DFT results

Formula	Symmetry	System	Method	Remark	Result
tetragonal Zr2ZnAl	I4/mmm	-	r2SCAN meta-GGA	-	density of states within about 0.2 eV of the Fermi level 0.722 states/eV per atom; mean Fermi velocity 3.962 10⁵ m/s
trigonal LiGaPb2O6	P-31m	In incorporated on the Pb sublattice (In_Pb), 1 in 6	DFT (PBEsol)	-	lattice constant a 5.387 Å; lattice constant c 4.682 Å; mean distance from the doped site to its 6 nearest neighbours 2.187 Å; change in volume per atom -0.711 %
NbAu4	-	(0001)-cut slab, about 12 Å thick ({111} on the underlying cubic axes), with Hg for the outermost Au	WC	-	density of states within about 0.2 eV of the Fermi level 0.615 states/eV per atom
Ta2Ir2AlSb	I-42d	-	DFT-LDA	doubtful	mean electron mass 0.26 electron masses
orthorhombic ZnGa8Al2	Cmmm	Pb incorporated on the Al sublattice (Pb_Al), 1 in 6	r2SCAN+rVV10	doubtful: it includes the strain energy of another functional's geometry	substitution energy -0.28 eV
SnHg3Se4	I-42m	(100) surface, 9.4 Å film	DFT (PBEsol)	-	surface energy 0.36 J/m²
SrPdAl3	-	(100)-cut slab, about 13 Å thick, with Mg for the outermost Al	DFT (PBEsol)	-	work function 3.48 eV
Mg2MnI6	P-31m	sheet, 2 layers	PBEsol+DMFT	-	largest lasting moment of a d shell in the paramagnet 4.869 μB; largest instantaneous moment of a d shell 4.882 μB
orthorhombic RhNi3Si2	Pmc2_1	-	DFT (PBEsol)	-	density of states within about 0.4 eV of the Fermi level 0.321 states/eV per atom; shear modulus (Hill average) 76.97 GPa; Young's modulus (Hill average) 207.6 GPa; Poisson's ratio (Hill average) 0.349; longitudinal speed of sound in a polycrystal 6.377 km/s; transverse speed of sound in a polycrystal 3.074 km/s
Sc4BBi2	I4/mmm	(001) surface, 7.5 Å film	HSE06 hybrid DFT	-	density of states within about 0.2 eV of the Fermi level 0.679 states/eV per atom
rhombohedral GeBi2Se4	R-3m	neutral Se on the Bi site (Se_Bi), under +0.8% of biaxial strain in the (0001) plane (on the ordered crystal's own axes), 28-atom cell	optB88-vdW	-	density of states within about 0.4 eV of the Fermi level 0.431 states/eV per atom
Mg2V2O7	C2/m	-	HSE06 hybrid DFT	-	calculated smallest direct gap 4.358 eV
orthorhombic InGaAlSb3	Amm2	(1 1 0) facet, 8.2 Å film	r2SCAN meta-GGA	doubtful: it includes the strain energy of another functional's geometry	surface energy 0.38 J/m²
RbLiCdS2	I-4m2	neutral Li vacancy, 25-atom cell	r2SCAN meta-GGA	-	mean outward shift of the defect site's first shell of neighbours 0.171 Å; largest shift of a host atom 0.177 Å
trigonal In5AlN5As	P3m1	-	HSE06 hybrid DFT	doubtful: the k-points may have missed a band edge, or a crossing of bands	calculated widest gap near the Fermi level 0.265 eV; calculated gap between filled and empty levels 0.265 eV
V3C	Pnma	(010) surface, 6.5 Å film	r2SCAN+rVV10	-	work function 4.20 eV